1. In8P4As3Sb (P3m1), neutral P vacancy (site 3 of 4), 48-atom cell: r2SCAN meta-GGA (remark: doubtful: the moment doesn't fit the electron count, so bands are partly filled on this k-mesh) calculated energy separation between the highest filled and lowest empty states 0.000 eV